DFT results

interstitial O in amorphous In-Zn oxide (In:Zn = 1:1), mean over sites; HSE06 + transition-state theory with r2SCAN prefactors (remark: a learned potential made the glass; not checked against measurements; it may sooner change its charge at most sites; a lower hop is often missed); log10 Γ for the lowest-barrier hop of the O–O bond onto a different pair of O, Γ in s⁻¹, q = 0, 100 °C -7.5; log10 Γ for the lowest-barrier hop of the O–O bond onto a different pair of O, Γ in s⁻¹, q = 0, 250 °C -1.6; log10 Γ for the lowest-barrier hop of the O–O bond onto a different pair of O, Γ in s⁻¹, q = 0, 400 °C 1.7
O interstitial in 2:1:1 (In:Ga:Zn) amorphous In-Ga-Zn oxide, mean over sites; HSE06 + transition-state theory with r2SCAN prefactors (remark: a learned potential made the glass; not checked against measurements; it may sooner change its charge at most sites; a lower hop is often missed); log10 Γ for the lowest-barrier hop of the O–O bond onto a different pair of O, Γ in s⁻¹, q = 0, 100 °C -5.8; log10 Γ for the lowest-barrier hop of the O–O bond onto a different pair of O, Γ in s⁻¹, q = 0, 250 °C -0.4; log10 Γ for the lowest-barrier hop of the O–O bond onto a different pair of O, Γ in s⁻¹, q = 0, 400 °C 2.6
an O vacancy holding one H in amorphous Ga-Sn-Zn oxide (Ga:Sn:Zn = 1:2:4), mean over sites; HISS + transition-state theory with r2SCAN prefactors (remark: a learned potential made the glass; not checked against measurements); base-10 logarithm of the transition-state-theory rate (per second) for metal-bound H to hydroxyl conversion over the lowest barrier, q = +1, 100 °C -7.0; base-10 logarithm of the transition-state-theory rate (per second) for metal-bound H to hydroxyl conversion over the lowest barrier, q = +1, 250 °C -1.2; base-10 logarithm of the transition-state-theory rate (per second) for metal-bound H to hydroxyl conversion over the lowest barrier, q = +1, 400 °C 2.1
H interstitial in 1:1:1 (In:Sn:Zn) amorphous In-Sn-Zn oxide, mean over sites; HISS + transition-state theory with r2SCAN prefactors (remark: a learned potential made the glass; not checked against measurements; only 5 of 18 sites gave a value; a larger cell would probably lower r2SCAN's barrier at some sites); base-10 logarithm of the transition-state-theory rate (per second) for metal-bound H to hydroxyl conversion over the lowest barrier, q = -1, 100 °C 4.4; base-10 logarithm of the transition-state-theory rate (per second) for metal-bound H to hydroxyl conversion over the lowest barrier, q = -1, 250 °C 6.9; base-10 logarithm of the transition-state-theory rate (per second) for metal-bound H to hydroxyl conversion over the lowest barrier, q = -1, 400 °C 8.2
oxygen vacancy (V_O) in amorphous tin zinc oxide with Sn:Zn = 1:1, mean over sites; DD-PBE0 + transition-state theory with r2SCAN prefactors (remark: a learned potential made the glass; not checked against measurements); common logarithm of the vacancy jump frequency in s⁻¹ over the lowest barrier, charge state +2, at 100 °C 5.7; common logarithm of the vacancy jump frequency in s⁻¹ over the lowest barrier, charge state +2, at 250 °C 7.8; common logarithm of the vacancy jump frequency in s⁻¹ over the lowest barrier, charge state +2, at 400 °C 8.9